harmonic transition-state theory on rev-vdW-DF2 gives the reaction SiH3N(CH3)2* → SiH2N(CH3)2* + H* on Ni/Si-terminated NiSi(111) precovered with 0.6 iPr-dad per nm² (1.54 nm² cell, iPr-dad: 1,4-diisopropyl-1,4-diazabutadiene) (remark: this method missed its lab check on clean surfaces' barriers; an adsorbed state may be short-lived; may be too fast, as any rise to the separated fragments isn't counted) a log10 of the forward rate constant in s⁻¹ at 200 °C of 12.7, a log10 of the forward rate constant in s⁻¹ at 300 °C of 12.8 and a log10 of the forward rate constant in s⁻¹ at 400 °C of 12.8.
rev-vdW-DF2 gives atomic H adsorbed on Co/Si-terminated CoSi(100) precovered with 3.2 Me-amd per nm² (1.56 nm² cell, Me-amd: N,N'-dimethylacetamidinate) (remark: the layer rearranges into a lower form than its reference) a shortest adsorbate-to-substrate H–Co bond distance of 1.51 Å.